Calculated properties

Compound; Symmetry; Theory; Remark; Cell volume per atom [Å3/atom]
ordered BaHf0.5Zr0.5O3; P4/mmm; DFT-PBEsol; -; 14.4
ordered Zr0.75Ti0.25Te2; P2/m; PBE+D3(BJ); doubtful; 27.3